GGA-PBEsol run on Si(001)-2x1 with a chemisorbed Cl layer, band of the symmetric Ge-H stretch of GeH3 bonded to Ge (one mode per cell) at the reacting site after the step GeH4(g) + Cl* → GeH3* + HCl(g) (at a surface Ge atom next to Si), 2.4 nm² surface cell (remark: the product may have lower forms) finished: mean internuclear distance r of the bonds taking part in the stretch = 1.530 Å
GGA-PBEsol run on amorphous SiO2 with 4.1 OH per nm², band of the Si-O stretch of OH bonded to Si (mixed with the motion of the slab's own bonds; the higher in wavenumber of 2 such; one mode per cell) at the reacting site before the step O-H* + Si2Cl6 → O-Si(SiCl3)Cl2* + HCl (SiCl3 = trichlorosilyl), 1.5 nm² cell (remark: one small patch, and a learned potential made the glass) finished: mean internuclear distance r of the bonds taking part in the stretch = 1.629 Å
r2SCAN+rVV10 run on (0001)-oriented β-Si3N4 with 6.0 NH2 and 6.0 NH surface species per nm², band of the antisymmetric N-H stretch of weakly hydrogen-bonded NH2 bonded to Si (7 modes per cell) at the reacting site before the step N-H* + MoCl5 → N-MoCl4* + HCl, 1.5 nm² surface cell finished: mean internuclear distance r of the bonds taking part in the stretch = 1.011 Å, interatomic force constant along the bond axis, from the Cartesian Hessian = 41.8 eV/Å², hydrogen-bonding distance r(H···N) = 2.24 Å